DFT results

[DFT-PBEsol] W2MoSi6 (C2/m, monoclinic), biaxially strained by +0.5% in the (001) plane: lattice parameter a = 12.03 Å, unit cell dimension b = 4.552 Å, length of lattice vector c = 4.515 Å, calculated density = 8.644 g cm⁻³, mean nearest-neighbour distance = 2.593 Å, shortest center-to-vertex distance in the W coordination polyhedron = 2.604 Å
[GFN1-xTB (tight binding)] Si2CGe (Pm), at 3 GPa: average DOS within approximately ±0.2 eV of the Fermi level = 0.059 states/eV per atom